| formula | space group | functional | K_0 [GPa] |
|---|---|---|---|
| trigonal Mo2VTiN4 | P3m1, trigonal | MACE-MPA-0 (machine-learned potential) | 369 |
| triclinic ordered ZrIBr0.5Cl0.5 | P1, triclinic | rVV10 | 26 |
| CoNiAl12 | P-1 | MEAM (force field) | 88 |
| Na2CdSiSe4 | I-42m | DFT-PBEsol | 30 |